Computed values

We ran DFT (PBEsol) on Al at the coincidence interface of Cu(111) with β-Si3N4(0001) (one solute atom per 0.50 nm², matched at 9:1 surface cells, rotated by 0°, Si3N4 strained by -0.3% and -0.3%) (remark: the same calculation in r2SCAN missed its lab check; an idealized interface, with no sites tried inside the Si3N4; the conductor would break within itself first; the fracture surfaces are metastable; includes a transfer of charge that parted faces wouldn't have) and found that its Rice-Wang change in work of separation per solute atom, solute on the Si3N4 fracture surface (negative if embrittling) is 0.06 eV. When the gas-phase reaction Ta(OMe)5 → TaH(OMe)4 + HCHO is calculated with PBE0-D3(BJ), the size of the imaginary frequency along the reaction coordinate at the transition state is 269 cm⁻¹, the breaking C-H bond length in the transition state is 2.327 Å, the breaking Ta-O bond length in the transition state is 2.492 Å and the dTS(Ta-H), forming bond is 1.834 Å. When an interstitial Ar atom (Ar_i) in LiNbO3-type LiTaO3 is calculated with HSE06 hybrid DFT (remark: the carriers may be the host's own; a lower state may be missing; the guest may have taken a host atom's site; this method missed its lab check), the highest stable charge state is 4 e and the q_min (lowest stable charge state) is 0.00 e. We ran r2SCAN+rVV10//rev-vdW-DF2 on the loss of H from cyclo[CH2CHCHCHCHCH](a) to yield C6H6(a) + H(a) on Co(0001) (remark: the same calculation in rev-vdW-DF2 missed its lab check) and found that its activation barrier relative to the adsorbed reactant is 0.49 eV. When a P substitutional on In (P_In) in bixbyite In2O3 (space group Ia-3) (on the 24d site with 6 O neighbours at a mean 2.19 Å, in the growth that favours it most, with chemical potentials relative to the elements of -1.35 eV for P and -0.02 eV for In) is calculated with r2SCAN with HSE06 band edges (remark: not checked against measurements), the energy of formation for net charge +2 with the electron chemical potential at the VBM is -3.56 eV and the formation energy for EF in the middle of the band gap is -0.96 eV. When the aqueous half-reaction [MoO2Cl(OH)(H2O)2] + e⁻ ⇌ [MoOCl(OH)3(H2O)]⁻ is calculated with ωB97M-V/C-PCM//B3LYP-D4 with no outer waters and a literature proton hydration energy (remark: the same calculation in ωB97M-V/SMD missed its lab check), the standard reduction potential on the SHE scale is 0.33 V. When the potassium–titanium neutral-atom pair in isolation (lowest electronic state found, spin-unrestricted) is calculated with scalar-relativistic r2SCAN, the net number of unpaired electrons at 0.5 Å is 1, the net number of unpaired electrons at 0.6 Å is 1, the net number of unpaired electrons at 0.7 Å is 1, the net number of unpaired electrons at 0.8 Å is 3, the net number of unpaired electrons at 0.9 Å is 3 and the net number of unpaired electrons at 1 Å is 5. We ran r2SCAN+rVV10//rev-vdW-DF2 on AlH3(N(CH3)3) adsorbate on the Al-terminated (100) surface of RuAl (remark: the same calculation in rev-vdW-DF2 missed its lab check) and found that its adsorption energy ΔE_ads (exothermic negative) is -2.33 eV and its formation energy relative to Al(s), CH4(g), NH3(g) and H2(g) is 0.60 eV. We ran ωB97M-V//ωB97X-D3(BJ) on gaseous BMe2Br (name: bromodimethylborane) and found that its Br 4p contribution to the orbital from which the electron is removed in vertical ionisation is 82 %, its C 2p contribution to the orbital from which the electron is removed in vertical ionisation is 13 % and its RMS radius of the orbital vacated by vertical ionization is 1.7 Å. We ran PBEsol ΔSCF on r2SCAN+rVV10 geometries on an O atom (bonded to C, and to Hf of the surface; accepting an H bond from O) of intact adsorbed acetylacetone (enol) on bare monoclinic HfO2(-111) (coverage 0.76 per nm²) (remark: not checked against measurements; at best metastable, as a reacted form is lower) and found that its O 1s binding energy shift relative to O bonded to C in gas-phase acetylacetone is -0.60 eV. When diffusion of interstitial B in Ag (path: the lowest for long-range travel) is calculated with DFT (PBEsol), the activation energy for migration is 0.98 eV. We ran transition-state theory on rev-vdW-DF2//r2SCAN+rVV10 on the reaction HfCl4 → HfCl3* + Cl* at a full inhibitor layer of butanal (bound by butanal → C4H7O* + ½ H2; 4.0 per nm²), less one molecule per cell, on W(110) (clean surface) (1.48 nm² cell, gas at 10 Pa) (remark: not checked against measurements; with estimated vibrations) and found that its log10 of the rate constant from the adsorbed state in s⁻¹ at 250 °C is 12.2. We ran B2GP-PLYP-D3(BJ)//ωB97X-D3(BJ) on the gas-phase dissociative electron attachment e⁻ + GeMe3(iPr) → GeMe3⁻ + iPr (remark: not checked against measurements) and found that its thermochemical threshold at 0 K is 1.98 eV. We ran DFT (PBEsol) on the band of the antisymmetric N-H stretch of weakly hydrogen-bonded NH2 bonded to Al (one mode per cell) at the reacting site after the step N-H* + Hf(NMe2)4 → N-Hf(NMe2)3* + HNMe2 on AlN(10-10), with one NH2 on each top Al and one H on each top N (0.9 nm² cell) (remark: not checked against measurements; the product may have lower forms; rough, from few k-points) and found that its IR intensity per cell summed over both in-plane directions is 130 km/mol. When the etch reaction SnF4(s) + 3 CH4(g) → SnF(CH3)3(g) + 3 HF(g) of SnF4 (bulk) (space group I4/mmm) is calculated with rev-vdW-DF2//r2SCAN+rVV10 (remark: only r2SCAN+rVV10 has a lab check's verdict), the energy change of the overall reaction per etched atom is 3.38 eV. We ran HSE06 hybrid DFT on YB12 (space group Fm-3m) (r2SCAN structure) and found that its specific Sharvin conductance, (001) plane is 0.359 ×10¹⁵ S/m², its specific Sharvin conductance, (110) plane is 0.408 ×10¹⁵ S/m² and its specific Sharvin conductance, (111) plane is 0.417 ×10¹⁵ S/m². We ran r2SCAN ΔSCF on r2SCAN+rVV10 geometries on a C atom (in C5H8O2; bonded to O and 2 C) of reacted acetylacetone (enol) (inserted into a surface Ge-Si bond) on Si0.5Ge0.5(100) passivated with OH on the Si end and H on the Ge end of every dimer, switching sides from one dimer to the next in the row (coverage 0.82 per nm²) (remark: not checked against measurements; one random arrangement of the alloy; other products may be lower; less sure, as electrons probably drifted into a level that the hole pulls down) and found that its ΔBE(C 1s) vs. C bound to O and 2 C in Hacac(g), with bonds of 1.31, 1.38 and 1.49 Å to heavy atoms is -2.22 eV and its final-state (screening) part of the C 1s shift (relative to C bonded to O and 2 C in gaseous Hacac, 1.31, 1.38 and 1.49 Å from its heavy neighbours) is -1.70 eV. When the gas-phase dissociative ionization e⁻ + SiEt(OMe)3 → Si(OMe)3 + C2H5⁺ + 2 e⁻ is calculated with PBE0-D3(BJ)//ωB97X-D3(BJ) (remark: not checked against measurements), the thermochemical threshold at 0 K is 11.94 eV. We ran RPBE//rev-vdW-DF2 on MoI3(ads) on the mixed Mo–Si termination of tetragonal MoSi2(110) (remark: the same calculation in rev-vdW-DF2 missed its lab check) and found that its adsorption energy ΔE_ads (exothermic negative) is -3.84 eV and its formation energy E_f with respect to solid molybdenum and gaseous HI and H2 is -3.50 eV. We ran r2SCAN on r2SCAN+rVV10 geometries on an unsupported 4-cation-layer (010) slab cleaved from ferroelectric o-Hf0.5Zr0.5O2 (Pca21) (polar axis c, Hf and Zr in alternate planes, with 2 H2O taken up on each face per 27 Å² cell) (remark: not checked against measurements; sensitive to the arrangement of H) and found that its magnitude of the vacuum-level offset between the two faces is 0.00 eV. We ran r2SCAN meta-GGA on an O atom (bonded to 2 Ga and 1 Zn; 2.70 Å from the defect) at interstitial H (charge +1; as a hydroxyl; nearest metals Zn at 2.4 Å, Zn at 2.5 Å, In at 2.7 Å, Ga at 2.7 Å and Zn at 2.8 Å) in a-InGaZnO4 cooled at a rate of 3 × 10¹² K/s (remark: such values missed their lab check; a learned potential made the glass; includes a lasting rearrangement of the glass) and found that its electric quadrupole coupling constant C_Q of the O-17 nucleus is 5.47 MHz and its asymmetry parameter of the nuclear quadrupole interaction is 0.80. When the reaction O-H* + HfCp(NMe2)3 → O-Hf(NMe2)3* + CpH (first ligand exchange) on low-cristobalite SiO2(101) with 4.9 single silanol groups per square nanometre (1.63 nm² cell) is calculated with ωB97M-V//r2SCAN+rVV10 (remark: not checked against measurements), the binding energy before reaction (negative if bound) is -1.10 eV and the energy of the separated products relative to the separated reactants, at the best site found is -0.99 eV. We ran scalar-relativistic Hartree-Fock on an isolated pair of neutral W and Ir atoms (lowest electronic state found, head-on collision, by centre-of-mass energy) (remark: not checked against measurements) and found that its r_min(E = 300 eV) is 0.993 Å, its r_min(E = 1000 eV) is 0.765 Å and its r_min(E = 3000 eV) is 0.582 Å. When MoPt2-type WPt2 (r2SCAN structure, axes a < b < c) is calculated with HSE06 + Boltzmann transport with a constant mean free path (remark: the same calculation in r2SCAN missed its lab check; so anisotropic that a polycrystal's value can lie far from the mean), the Hall carrier density at 295 K from the absolute value of the average Hall coefficient is 5.04 ×10²² cm⁻³ and the μH(295 K) per nm of mean free path is 1.32 cm²/(V s). When tetragonal ZrCo2Si2 (space group I4/mmm) is calculated with r2SCAN with spin–orbit coupling + Boltzmann transport (remark: the same calculation in r2SCAN missed its lab check), the electrical resistivity due to phonon scattering at 373 K, current along a is 23.3 micro-ohm cm, the phonon-limited electrical resistivity along c at 373 K is 9.85 micro-ohm cm and the average electrical resistivity over crystal directions at 373 K, phonon scattering only is 16.0 micro-ohm cm. When the gas-phase reaction Nb(NEtMe)5 + NH3 → Nb(NH2)(NEtMe)4 + HNEtMe is calculated with PBE0-D3(BJ) (remark: not checked against measurements), the enthalpy of reaction at 298 K is -3.6 kJ mol⁻¹ and the entropy change of the reaction at 298 K and 1 bar is 57 J/(mol K). We ran PBEsol on r2SCAN+rVV10 geometries on rutile TiO2 codoped with 1 Al_Ti and 1 F_O per 8 f.u. (lowest arrangement found, (101) film clamped to the lattice of IrO2, space group P1, the ideal rutile cell's axes) (remark: this method missed its lab check; for one orientation of the dopants) and found that its ε∞ along a is 6.47, its ion-clamped dielectric constant along b is 6.27 and its optical dielectric constant along the c axis is 7.40. We ran ωB97M-V//ωB97X-D3(BJ) on gaseous furan and found that its ΔE for cation relaxation from the neutral equilibrium structure is -0.20 eV. We ran r2SCAN+rVV10 on a shorted capacitor of polar (Pca21) ZrO2 (111) between Ir(111) electrodes (6 cation planes thick, fcc Ir strained to fit the film, abrupt single-domain model, polarization counted from cubic fluorite, at the interface that the polarization points toward) (remark: not checked against measurements) and found that its distance between the film's outermost cation plane and the first electrode plane is 2.76 Å, its buckling Δz of the first electrode plane is 0.17 Å, its electrode Bader charge (half nearest the interface) is -1.38 e/nm², its mean Bader charge q_Bader of the film's outermost O is -1.24 e and its greatest out-of-plane protrusion of the film's O atoms past its interfacial cation layer is 0.78 Å. When the gas-phase ion-pair formation e⁻ + MoCl5(NHMe2) → MoCl5⁻ + HNMe2⁺ + e⁻ is calculated with r2SCAN-D4//ωB97X-D3(BJ) (remark: not checked against measurements), the thermochemical threshold at 0 K is 5.18 eV. When an isolated Rh adatom on Rh(111) with in-surface Zn at a concentration of 1/4 ML is calculated with transition-state theory on r2SCAN+rVV10 with PBEsol's prefactor (remark: not checked against measurements; the slab's magnetism may be an artefact; the added element's arrangement is assumed), the hop frequency per pathway in the easiest direction at 25 °C is 4e+06 s⁻¹, the hop frequency per pathway in the easiest direction at 100 °C is 5.7e+07 s⁻¹, the hop frequency per pathway in the easiest direction at 250 °C is 1.2e+09 s⁻¹ and the hop frequency per pathway in the easiest direction at 400 °C is 6.2e+09 s⁻¹. When the reaction AlH(CH3)Br* → Al(CH3)Br* + H* on Al-terminated Al3Ta(110) is calculated with harmonic transition-state theory on rev-vdW-DF2 (remark: this method missed its lab check on barriers), the log₁₀ of the forward rate constant kf (s⁻¹) at 200 °C is 7.0, the log₁₀ of the forward rate constant kf (s⁻¹) at 300 °C is 8.2, the log₁₀ of the forward rate constant kf (s⁻¹) at 400 °C is 9.1 and the log10 of the probability of reaction per surface impingement from the gas at 300 °C is 0.0.